First-principles data

## Mn4IrPt3 (I4/mmm)
GGA-PBE results
net magnetic moment μ: 0.0 μB/atom

## La3FeO6 (Cmc2_1)
r²SCAN results
net magnetic moment μ: 0.5 μB/atom